First-principles data

We ran r2SCAN meta-GGA on Al4B2N2As3P (space group #1) (at 5 gigapascals) and found that its cell volume per atom is 14.3 Å^3/atom.
We ran BEEF-vdW on LiHgPS4 (space group #82) and found that its heat of formation is -0.53 eV per atom.
When ZrPtS4 (space group #10) (under uniaxial strain of +0.5% in the [001] direction) is calculated with rSCAN, the calculated minimum direct band gap is 1.116 eV.
We ran r2SCAN meta-GGA on TaTi2 (space group #194) and found that its calculated VBM–CBM gap is 0.00 eV.